DFT results

double perovskite Sr2YRuO6 | r2SCAN+rVV10 | volumetric mass density 5.65 g/cm3 | atomization energy per atom 5.99 eV atom⁻¹
orthorhombic AgAuS (Cmcm, No. 63) | r2SCAN+rVV10 | volumetric mass density 9.23 g/cm3 | atomization energy per atom 3.45 eV atom⁻¹; vs experiment: AgAuS (petrovskaite): density 9.44 g/cm³ (X-ray density)
tetragonal W2MoO6 (P42/mnm, No. 136) | r2SCAN+U | volumetric mass density 8.81 g/cm3 | energy above the convex hull of competing phases 8 meV atom⁻¹
tetragonal UMgSn (I4/mmm, No. 139) | PBE | volumetric mass density 8.25 g/cm3 | energy above the convex hull of competing phases 175 meV atom⁻¹ | atomization energy per atom 3.60 eV atom⁻¹ | DOS at the Fermi level 1.47 per eV per atom
cubic Cu4Fe3O12 (Im-3, No. 204) | r2SCAN+U | volumetric mass density 5.39 g/cm3 | energy above the convex hull of competing phases 234 meV atom⁻¹
trigonal Mg2SbI (P-3m1, No. 164) | r2SCAN+rVV10 | volumetric mass density 4.15 g/cm3 | energy above the convex hull of competing phases 39 meV atom⁻¹ | atomization energy per atom 2.70 eV atom⁻¹
monoclinic CsRb2KS4 (C2, No. 5) | r2SCAN+rVV10 | volumetric mass density 2.74 g/cm3 | energy above the convex hull of competing phases 23 meV atom⁻¹ | atomization energy per atom 3.06 eV atom⁻¹
CaPd2P2 (I4/mmm) | r2SCAN | volumetric mass density 6.28 g/cm3 | energy above the convex hull of competing phases -10 meV atom⁻¹ | atomization energy per atom 4.34 eV atom⁻¹ | DOS at the Fermi level 0.35 per eV per atom
tetragonal Cr3Mn2Rh (P4/mmm, No. 123) | r2SCAN | volumetric mass density 7.46 g/cm3 | energy above the convex hull of competing phases 38 meV atom⁻¹ | atomization energy per atom 3.91 eV atom⁻¹ | DOS at the Fermi level 0.20 per eV per atom
monoclinic Na2S2O7 (C2, No. 5) | PBE | volumetric mass density 2.39 g/cm3 | energy above the convex hull of competing phases 24 meV atom⁻¹ | atomization energy per atom 4.32 eV atom⁻¹; vs experiment: Na2S2O7 (P-1): density 2.658 g/cm³ (298 K)
cubic U3Rh4Ge4 (I-43m, No. 217) | r2SCAN | volumetric mass density 10.86 g/cm3 | energy above the convex hull of competing phases 147 meV atom⁻¹ | atomization energy per atom 5.46 eV atom⁻¹ | DOS at the Fermi level 0.56 per eV per atom
rhombohedral Ta2VB4C (R-3m, No. 166) | r2SCAN | volumetric mass density 10.66 g/cm3 | energy above the convex hull of competing phases 38 meV atom⁻¹ | atomization energy per atom 7.33 eV atom⁻¹ | DOS at the Fermi level 0.40 per eV per atom
cubic Tl2MnCl6 (Fm-3m, No. 225) | r2SCAN | volumetric mass density 4.84 g/cm3 | energy above the convex hull of competing phases -34 meV atom⁻¹ | atomization energy per atom 2.93 eV atom⁻¹
NaZnSb (P4/nmm) | r2SCAN | volumetric mass density 4.80 g/cm3 | energy above the convex hull of competing phases 9 meV atom⁻¹ | atomization energy per atom 2.11 eV atom⁻¹ | DOS at the Fermi level 0.08 per eV per atom
monoclinic Ba2B6O11 (Pm, No. 6) | r2SCAN | volumetric mass density 4.15 g/cm3 | atomization energy per atom 6.60 eV atom⁻¹
orthorhombic Ti2Fe2GeAs (Pmc21, No. 26) | r2SCAN | volumetric mass density 6.93 g/cm3 | energy above the convex hull of competing phases 16 meV atom⁻¹ | atomization energy per atom 4.84 eV atom⁻¹ | DOS at the Fermi level 0.53 per eV per atom